{"formula": "chromium tungsten nitride (CrW3N4)", "sg": "R-3m, no. 166", "xc": "PW91", "electronic density of states near the Fermi level (within about 0.2 eV) [states/eV per atom]": 0.435, "near-EF spin polarization [%]": 14.40, "maximum local spin moment [μB]": 2.548}
{"formula": "Sr2RuSnO6", "sg": "P4/mmm", "xc": "AM05", "electronic density of states near the Fermi level (within about 0.2 eV) [states/eV per atom]": 0.444, "maximum local spin moment [μB]": 0.001}
{"formula": "CdAg3", "sg": "I4/mmm", "xc": "WC", "electronic density of states near the Fermi level (within about 0.2 eV) [states/eV per atom]": 0.262, "Fermi-surface average of vF [10⁵ m/s]": 13.99}
{"formula": "As1 Nb1 P1 Ta1", "sg": "Pmm2, no. 25", "case": "+1.5% biaxial strain in the (001) plane", "xc": "r2SCAN", "remark": "doubtful", "electronic density of states near the Fermi level (within about 0.2 eV) [states/eV per atom]": 0.086}
{"formula": "titanium mononitride", "sg": "P6_3/mmc, no. 194", "xc": "LDA", "electronic density of states near the Fermi level (within about 0.2 eV) [states/eV per atom]": 0.348}
{"formula": "intermetallic ThAu", "sg": "Cmcm, no. 63", "xc": "LAK", "electronic density of states near the Fermi level (within about 0.2 eV) [states/eV per atom]": 1.053, "Fermi-surface average of vF [10⁵ m/s]": 3.208}
{"formula": "tantalum bromide (Ta2Br)", "sg": "C2/m, no. 12", "case": "on the lattice of Ta2Cl", "xc": "PBE", "electronic density of states near the Fermi level (within about 0.2 eV) [states/eV per atom]": 0.662, "Fermi-surface average of vF [10⁵ m/s]": 4.199}
{"formula": "FeNiB2", "sg": "P21/m", "case": "+0.75% uniaxial strain along [100]", "xc": "r2SCAN", "electronic density of states near the Fermi level (within about 0.2 eV) [states/eV per atom]": 0.315}
{"formula": "white tin (elemental tin)", "case": "-1% biaxial strain in the (001) plane", "xc": "PW91", "electronic density of states near the Fermi level (within about 0.2 eV) [states/eV per atom]": 0.493, "Fermi-surface average of vF [10⁵ m/s]": 12.45, "strain energy [meV/atom]": 1.925, "mean in-plane stress (negative in compression) [GPa]": -1.177}
{"formula": "orthorhombic cobalt diantimonide", "xc": "vdW-DF-C09", "electronic density of states near the Fermi level (within about 0.2 eV) [states/eV per atom]": 0.322}
{"formula": "platinum nickel telluride (PtNiTe2)", "sg": "R3m, no. 160", "case": "-1.6% biaxial strain in the (0001) plane", "xc": "PBEsol", "electronic density of states near the Fermi level (within about 0.2 eV) [states/eV per atom]": 0.488, "Fermi-surface average of vF [10⁵ m/s]": 7.160, "strain energy [meV/atom]": 4.960, "mean in-plane stress (negative in compression) [GPa]": -2.445}
{"formula": "cobalt platinum silicide (CoPt3Si4)", "sg": "Pm, no. 6", "xc": "LDA", "electronic density of states near the Fermi level (within about 0.2 eV) [states/eV per atom]": 0.267}